DFT results

formula & symmetry & method & E$_{form}$ [eV/atom] \\
\hline
LiH$_2$I & Cmcm & r²SCAN+rVV10 & -0.66 \\